DFT results

At the DFT (r2SCAN) level, Ta₃MoFe₂ (space group P4/mmm) shows an ε_1 at 633 nm of 5.2 and an optical dielectric constant (imaginary part, 633 nm) of 33. At the DFT (r2SCAN) level, BaMgIrIn₂ (space group P4/mmm) shows an ε_1 at 633 nm of 11 and an optical dielectric constant (imaginary part, 633 nm) of 16. At the DFT (r2SCAN) level, Sr2Pt4AuSb3 (space group P-4m2) shows an ε_1 at 633 nm of 2.7 and an optical dielectric constant (imaginary part, 633 nm) of 16. According to DFT (r2SCAN), BaRh2Si (space group Pmmn) has an ε_1 at 633 nm of 3.9 and an optical dielectric constant (imaginary part, 633 nm) of 18. According to r2SCAN+rVV10, EuAcS2 (space group P4/mmm) has an ε_1 at 633 nm of -1.6 and an optical dielectric constant (imaginary part, 633 nm) of 1.6. According to DFT (r2SCAN), Ta2Ru3Pd3 (space group Pmmm) has an ε_1 at 633 nm of 7.3 and an optical dielectric constant (imaginary part, 633 nm) of 42. According to DFT (r2SCAN), HfNbMn2 (space group I4/mmm) has an ε_1 at 633 nm of 8.5 and an optical dielectric constant (imaginary part, 633 nm) of 38. According to DFT (r2SCAN), Cs₂RbAg₂F₇ (space group I4/mmm) has an ε_1 at 633 nm of -0.38 and an optical dielectric constant (imaginary part, 633 nm) of 0.46. At the DFT (r2SCAN) level, BaMg₂AgSi (space group I4mm) shows an ε_1 at 633 nm of 5.8 and an optical dielectric constant (imaginary part, 633 nm) of 21. According to DFT (r2SCAN), BaRh₆B₄ (space group P6/mmm) has an ε_1 at 633 nm of -1.8 and an optical dielectric constant (imaginary part, 633 nm) of 17. According to DFT (r2SCAN), UCuP₂ (space group I4/mmm) has an ε_1 at 633 nm of 7.0 and an optical dielectric constant (imaginary part, 633 nm) of 22. According to DFT (r2SCAN), HfZr3Al8 (space group P3m1) has an ε_1 at 633 nm of 4.6 and an optical dielectric constant (imaginary part, 633 nm) of 25. According to DFT (r2SCAN), Hf2C (space group P-3m1) has an ε_1 at 633 nm of 2.4 and an optical dielectric constant (imaginary part, 633 nm) of 12. According to DFT (r2SCAN), Ti₂NbPd₈ (space group C2/m) has an ε_1 at 633 nm of 9.7 and an optical dielectric constant (imaginary part, 633 nm) of 30. At the r2SCAN+rVV10 level, Bi (space group I4/mmm) shows an ε_1 at 633 nm of -17 and an optical dielectric constant (imaginary part, 633 nm) of 9.2. At the DFT (r2SCAN) level, Fr₃MnH₆ (space group Fm-3m) shows an ε_1 at 633 nm of 2.6 and an optical dielectric constant (imaginary part, 633 nm) of 0.58. At the DFT (r2SCAN) level, Sc₄In₂CN (space group P-3m1) shows an ε_1 at 633 nm of 0.49 and an optical dielectric constant (imaginary part, 633 nm) of 13. According to DFT (r2SCAN), W3Mo13 (space group Amm2) has an ε_1 at 633 nm of 4.1 and an optical dielectric constant (imaginary part, 633 nm) of 31. According to DFT (r2SCAN), Ni2Sn3 (space group P63/mmc) has an ε_1 at 633 nm of 0.80 and an optical dielectric constant (imaginary part, 633 nm) of 31. According to DFT (r2SCAN), PdCu2Au2Zn2 (space group C2/m) has an ε_1 at 633 nm of -12 and an optical dielectric constant (imaginary part, 633 nm) of 8.6. According to DFT (r2SCAN), YHfAu₆ (space group Pmm2) has an ε_1 at 633 nm of -0.15 and an optical dielectric constant (imaginary part, 633 nm) of 14. According to DFT (r2SCAN), LaAl₄ (space group I4/mmm) has an ε_1 at 633 nm of -2.9 and an optical dielectric constant (imaginary part, 633 nm) of 26. At the DFT (r2SCAN) level, ScNb₂Pt₉ (space group P4/mmm) shows an ε_1 at 633 nm of 21 and an optical dielectric constant (imaginary part, 633 nm) of 35. At the DFT (r2SCAN) level, Y₂RuIr₃P₄ (space group P-4m2) shows an ε_1 at 633 nm of 5.8 and an optical dielectric constant (imaginary part, 633 nm) of 15. According to DFT (r2SCAN), HfFe₂Si₂ (space group I4/mmm) has an ε_1 at 633 nm of 3.5 and an optical dielectric constant (imaginary part, 633 nm) of 24. At the DFT (r2SCAN) level, V₄GeC₂ (space group R-3m) shows an ε_1 at 633 nm of -1.1 and an optical dielectric constant (imaginary part, 633 nm) of 31. According to DFT (r2SCAN), La₄RuZn (space group F-43m) has an ε_1 at 633 nm of -8.3 and an optical dielectric constant (imaginary part, 633 nm) of 23. At the DFT (r2SCAN) level, ErPtSn (space group P-62m) shows an ε_1 at 633 nm of 4.1 and an optical dielectric constant (imaginary part, 633 nm) of 23. According to DFT (r2SCAN), Sr₂Mg₃Ir₂ (space group C2/m) has an ε_1 at 633 nm of -5.1 and an optical dielectric constant (imaginary part, 633 nm) of 14. At the DFT (r2SCAN) level, Mg₃Pt₄Sn (space group I4/mmm) shows an ε_1 at 633 nm of -4.9 and an optical dielectric constant (imaginary part, 633 nm) of 15. According to DFT (r2SCAN), CaY₅Rh₆ (space group Immm) has an ε_1 at 633 nm of -5.2 and an optical dielectric constant (imaginary part, 633 nm) of 9.0. At the DFT (r2SCAN) level, SrMgZn (space group P4/nmm) shows an ε_1 at 633 nm of -10 and an optical dielectric constant (imaginary part, 633 nm) of 9.5.